At the r²SCAN+U level, VAsO₅ [P2₁2₁2₁] shows a computed bandgap energy of 2.52 eV.
According to HSE06 hybrid DFT, InGa3Sb3As [Pmn21] has a computed bandgap energy of 0.58 eV.